DFT results

## GaScN2 [No. 123]
WC results
volume: 10 Å³/atom

## TiZrPb2O6 [No. 99], biaxially strained by -1.2% in the (001) plane
r²SCAN results
lattice constant a: 3.966 Å
lattice constant c: 8.690 Å
density: 7.891 g/cm³
mean distance to the nearest neighbour: 2.060 Å
shortest distance from O to its first shell of neighbours: 1.767 Å
longest distance from O to its first shell of neighbours: 2.324 Å